{"formula": "Ba2Ag3PdZn4", "sg": "C222", "xc": "DFT-r2SCAN", "remark": "doubtful: a label or description may not fit the structure that was computed", "energy of mixing from BaAg2Zn2 and BaPd2Zn2 in the I4/mmm structure [meV/atom]": 5.412}